Simulation summary

PBE0-D3(BJ) on r2SCAN+rVV10 geometries gives one CO molecule in Si27C18O45H54 model of organosilicate glass (SiCOH) with a methyl-to-silicon ratio of 2:3 (deepest energy well in a single cell, centered 2.51 Å from the closest atom of the undisturbed matrix, with a closest contact of 2.55 Å between O and H) (remark: not checked against measurements; the glass is a bond-switching model) a ΔE_sol (free gas → dissolved state, negative if exothermic) of -0.20 eV. LAK on r2SCAN geometries gives an O atom (bonded to 1 In, 1 Ga and 1 Zn; 3.68 Å from the defect) at an O vacancy (charge +2; the missing O was bonded to 1 In, 1 Ga and 2 Zn; nearest metals Zn at 1.8 Å, Zn at 1.8 Å, Ga at 2.7 Å, In at 3.0 Å and Zn at 3.0 Å) in melt-quenched amorphous InGaZnO4 (quench rate 3 K/ps) (remark: such values missed their lab check; a learned potential made the glass; includes a lasting rearrangement of the glass) a ¹⁷O quadrupolar coupling constant C_Q of 2.01 MHz. transition-state theory on ωB97M-V//r2SCAN+rVV10 predicts that the ligand transfer F* + GaCl3 → Cl* + GaFCl2, which hands Cl to a top Zr atom (originally bonded to 5 F and 3 O) on fluorinated monoclinic ZrO2(-111), with 18.0 F per nm² (1.33 nm² cell) (remark: r2SCAN+rVV10 missed its lab check on barriers; a higher saddle may lie on the way; a lower path may exist; other bonds change too; the barrier may be largely the molecule's release from another site; the products lie above the transition state; the starting site has a lower form; the surface is metastable, as it has a lower form) has a log10 of the rate in s⁻¹ at which a free site reacts over the barrier with the gas at 1 Torr, 150 °C of 3.1, a log10 of the rate in s⁻¹ at which a free site reacts over the barrier with the gas at 1 Torr, 250 °C of 2.7, a log10 of the rate in s⁻¹ at which a free site reacts over the barrier with the gas at 1 Torr, 350 °C of 2.3, a common logarithm of the elementary-step rate constant in s⁻¹ at 150 °C, referenced to the adsorbed state of 3.8, a common logarithm of the elementary-step rate constant in s⁻¹ at 250 °C, referenced to the adsorbed state of 5.5 and a common logarithm of the elementary-step rate constant in s⁻¹ at 350 °C, referenced to the adsorbed state of 6.6. optB88-vdW//rev-vdW-DF2 predicts that adsorbed CH on Rh(111) with preadsorbed Si at 15.9 atoms/nm² (surface cell area 1.01 nm²) (remark: the same calculation in rev-vdW-DF2 missed its lab check on clean surfaces) has a formation energy w.r.t. CH4(g) + H2(g) of 1.03 eV and a coverage-induced change in adsorption energy from the clean surface (positive if weaker) of 0.38 eV.